First-principles data

Ti diffusion along the (21-31) twin boundary in hcp Ru / RPBE (remark: the same calculation in r2SCAN missed its lab check; may depend on the cell's width) / Ti interstitial(cy) migration barrier along [-12-1-3] 1.26 eV / migration barrier of the Ti interstitial or interstitialcy (in the plane, perpendicular to [-12-1-3]) 1.44 eV